DFT results

[DD-PBE0 on HSE06 geometries] diamond (C), hydrogen in an interstitial position paired with substitutional magnesium, charge +1, spin 1, about C3v symmetry, nucleus: C with 4 C at 1.52 to 1.55 Å, 2.28 Å from the atom with the most spin, mean of 6 alike: carbon-13 contact hyperfine coupling = 12.9 MHz, axial component b of the carbon-13 hyperfine tensor (A∥ = a + 2b) = 2.76 MHz, net unpaired spin inside the atomic Voronoi polyhedron = 0.039 electrons
[DFT-HSE06] zinc-blende SiC, substitutional aluminum on the silicon site paired with substitutional aluminum on the silicon site, 3C polytype, charge -1, spin 1/2, about C2v symmetry, nucleus: C with 2 Si at 1.83 Å and 2 Al at 2.01 Å, with the most spin: carbon-13 contact hyperfine coupling = 27.4 MHz, axial component b of the carbon-13 hyperfine tensor (A∥ = a + 2b) = 39.4 MHz, net unpaired spin inside the atomic Voronoi polyhedron = 0.406 electrons, PAW-sphere s spin population of the atom = 0.011 electrons, l = 1 component of the spin population in the atom's PAW sphere = 0.223 electrons
[DD-PBE0 on HSE06 geometries] wurtzite AlN (P63mc), substitutional scandium on the aluminum site paired with substitutional carbon on the nitrogen site, charge 0, spin 1/2, about C3v symmetry, nucleus: C with 3 Al at 1.94 to 1.95 Å and 1 Sc at 2.12 Å, part of the defect and with the most spin: carbon-13 contact hyperfine coupling = 36.5 MHz, axial component b of the carbon-13 hyperfine tensor (A∥ = a + 2b) = 61.3 MHz, net unpaired spin inside the atomic Voronoi polyhedron = 0.679 electrons
[PBEsol on HSE06 geometries] α-Al2O3, substitutional yttrium on the aluminum site paired with substitutional carbon on the oxygen site, charge 0, spin 1, about C1 symmetry, nucleus: C with 3 Al at 1.93 to 2.10 Å and 1 Y at 2.35 Å, part of the defect and with the most spin: carbon-13 contact hyperfine coupling = 34.7 MHz, axial component b of the carbon-13 hyperfine tensor (A∥ = a + 2b) = -32.5 MHz, net unpaired spin inside the atomic Voronoi polyhedron = 1.393 electrons
[DFT-HSE06] ordered Hf0.5Zr0.5O2 (Pc), substitutional scandium on the hafnium site paired with substitutional carbon on the oxygen site, polar orthorhombic phase, Hf and Zr in alternate (001) planes, charge 0, spin 1/2, on the O site with 2 Hf and 1 Zr at a mean 2.11 Å, about C1 symmetry, nucleus: C with 1 O at 1.39 Å, 1 Hf at 2.23 Å, 1 Sc at 2.26 Å and 2 Zr at 2.36 to 2.60 Å, part of the defect and with the most spin (remark: this charge is never the stable one): carbon-13 contact hyperfine coupling = 39.1 MHz, axial component b of the carbon-13 hyperfine tensor (A∥ = a + 2b) = 58.3 MHz, net unpaired spin inside the atomic Voronoi polyhedron = 0.602 electrons, PAW-sphere s spin population of the atom = 0.016 electrons, l = 1 component of the spin population in the atom's PAW sphere = 0.314 electrons
[r²SCAN on HSE06 geometries] rutile SnO2 (P42/mnm), C on O's site, charge +3, spin 1/2, about C1 symmetry, nucleus: C with 2 O at 1.37 to 1.38 Å and 1 Sn at 2.18 Å, part of the defect and with the most spin (remark: this charge is never the stable one; a lower, rearranged state exists; in a test radical the isotropic part was over 25% off the all-electron value): carbon-13 contact hyperfine coupling = 146 MHz, axial component b of the carbon-13 hyperfine tensor (A∥ = a + 2b) = 53.9 MHz
[PBEsol on HSE06 geometries] monoclinic HfO2 (P21/c), C on O's site next to W on Hf's site, charge -1, spin 1/2, on the O site with 4 Hf at a mean 2.20 Å, about C1 symmetry, nucleus: C with 1 W at 1.85 Å and 3 Hf at 2.26 to 2.32 Å, part of the defect, 1.85 Å from the atom with the most spin: carbon-13 contact hyperfine coupling = -8.91 MHz, axial component b of the carbon-13 hyperfine tensor (A∥ = a + 2b) = 2.97 MHz, net unpaired spin inside the atomic Voronoi polyhedron = -0.028 electrons